Computed values

We ran r²SCAN on Hf3PtN (space group Pnma) (temperature: 300) (remark: without scattering by electrons; metallic, and in good metals electrons carry most of the heat; the lattice part leaves out scattering by electrons, so may be too high) and found that its lattice thermal conductivity in its best direction at 300 K by the Boltzmann equation in r2SCAN is 4.41 W/(m K), its mean lattice thermal conductivity with one isotope of each element at 300 K by the Boltzmann equation in r2SCAN is 3.68 W/(m K), its lattice thermal conductivity along a at 300 K by the Boltzmann equation in r2SCAN is 4.41 W/(m K), its lattice thermal conductivity along b at 300 K by the Boltzmann equation in r2SCAN is 3.53 W/(m K) and its lattice thermal conductivity along c at 300 K by the Boltzmann equation in r2SCAN is 3.04 W/(m K).
We ran r²SCAN on Ge<sub>3</sub>LiSbTe<sub>5</sub> (space group Cm) (temperature: 300) and found that its lattice thermal conductivity in its best direction at 300 K by the Boltzmann equation in r2SCAN is 1.01 W/(m K), its mean lattice thermal conductivity with one isotope of each element at 300 K by the Boltzmann equation in r2SCAN is 0.74 W/(m K), its share of the heat-carrying phonons' scattering that is by four-phonon collisions at 300 K by the Boltzmann equation in r2SCAN is 16.7 %, its free path beyond which half of the heat is carried at 300 K by the Boltzmann equation in r2SCAN is 7.9 nm, its lattice thermal conductivity along a at 300 K by the Boltzmann equation in r2SCAN is 0.43 W/(m K) and its lattice thermal conductivity along b at 300 K by the Boltzmann equation in r2SCAN is 1.01 W/(m K).
We ran r²SCAN on ordered Mg<sub>0.8</sub>Zn<sub>0.2</sub>O (space group C2/m) and found that its lattice thermal conductivity in its best direction at 300 K by the Boltzmann equation in r2SCAN is 21.11 W/(m K).
We ran r²SCAN on CuS<sub>2</sub>Sc (space group P3m1) and found that its lattice thermal conductivity in its best direction at 300 K by the Boltzmann equation in r2SCAN is 4.83 W/(m K) and its rise in the lattice thermal conductivity in r2SCAN at 300 K with one isotope of each element is 0.37 %.
When GaSiO3 (space group P-31m) (temperature: 300, grain: 50) is calculated with r²SCAN, the lattice thermal conductivity in its best direction at 300 K by the Boltzmann equation in r2SCAN is 49.47 W/(m K), the mean lattice thermal conductivity with one isotope of each element at 300 K by the Boltzmann equation in r2SCAN is 43.44 W/(m K), the share of the heat-carrying phonons' scattering that is by four-phonon collisions at 300 K by the Boltzmann equation in r2SCAN is 2.7 %, the free path beyond which half of the heat is carried at 300 K by the Boltzmann equation in r2SCAN is 292.8 nm, the lattice thermal conductivity along a at 300 K by the Boltzmann equation in r2SCAN is 49.47 W/(m K) and the lattice thermal conductivity along b at 300 K by the Boltzmann equation in r2SCAN is 49.47 W/(m K).
When ordered Mg<sub>0.25</sub>Cd<sub>0.5</sub>Zn<sub>0.25</sub>O (space group Imma) is calculated with r²SCAN, the lattice thermal conductivity in its best direction at 300 K by the Boltzmann equation in r2SCAN is 5.31 W/(m K).
When ordered CdTe<sub>0.8</sub>S<sub>0.2</sub> (space group R3m) is calculated with r²SCAN, the lattice thermal conductivity in its best direction at 300 K by the Boltzmann equation in r2SCAN is 3.66 W/(m K).
When Cu<sub>3</sub>PS<sub>2</sub>Se<sub>2</sub> (space group C2) (temperature: 300) is calculated with r²SCAN, the lattice thermal conductivity in its best direction at 300 K by the Boltzmann equation in r2SCAN is 3.34 W/(m K), the mean lattice thermal conductivity with one isotope of each element at 300 K by the Boltzmann equation in r2SCAN is 3.03 W/(m K), the share of the heat-carrying phonons' scattering that is by four-phonon collisions at 300 K by the Boltzmann equation in r2SCAN is 12.1 %, the free path beyond which half of the heat is carried at 300 K by the Boltzmann equation in r2SCAN is 85.2 nm, the lattice thermal conductivity along a at 300 K by the Boltzmann equation in r2SCAN is 3.33 W/(m K) and the lattice thermal conductivity along b at 300 K by the Boltzmann equation in r2SCAN is 2.77 W/(m K).
When lithium orthotitanate (Li<sub>4</sub>TiO<sub>4</sub>) (space group Cmcm) is calculated with r²SCAN, the lattice thermal conductivity in its best direction at 300 K by the Boltzmann equation in r2SCAN is 12.10 W/(m K).
When CuAlTe2 (space group I-42d) (temperature: 300) is calculated with r²SCAN, the lattice thermal conductivity in its best direction at 300 K by the Boltzmann equation in r2SCAN is 9.90 W/(m K), the mean lattice thermal conductivity with one isotope of each element at 300 K by the Boltzmann equation in r2SCAN is 10.08 W/(m K), the share of the heat-carrying phonons' scattering that is by four-phonon collisions at 300 K by the Boltzmann equation in r2SCAN is 16.0 %, the free path beyond which half of the heat is carried at 300 K by the Boltzmann equation in r2SCAN is 150.7 nm, the lattice thermal conductivity along a at 300 K by the Boltzmann equation in r2SCAN is 9.90 W/(m K) and the lattice thermal conductivity along b at 300 K by the Boltzmann equation in r2SCAN is 9.90 W/(m K). Measurements on it find a thermal conductivity of 0.0325 W/(cm K), or 3.25 W/(m K) (chalcopyrite).
We ran r²SCAN on GaO<sub>6</sub>Sc<sub>3</sub> (space group Cmc2<sub>1</sub>) and found that its lattice thermal conductivity in its best direction at 300 K by the Boltzmann equation in r2SCAN is 5.59 W/(m K).
When Ag<sub>2</sub>SiTe<sub>4</sub>Zn (space group I-4) is calculated with r²SCAN, the lattice thermal conductivity in its best direction at 300 K by the Boltzmann equation in r2SCAN is 1.28 W/(m K).